Calculations on a bilayer of GaSe-type GaInS2 (S-Ga-In-S from the bottom) on HfSe2 in AbC CbbC stacking (stacking notation starts at the bottom, capitals mark anions, common in-plane lattice imposed on the layers) with rev-vdW-DF2 (remark: not checked against measurements; sensitive to the choice of valence shells) yield an energy relative to AbC AccA stacking of 74.18 meV per unit cell and a perpendicular distance between facing atomic planes of neighbouring layers of 3.673 angstrom.